DFT results

formula, space group, functional, bulk modulus B [GPa]
LuRu2Si2, I4/mmm, PBE, 160
Os2TaGa, Fm-3m, r2SCAN, 292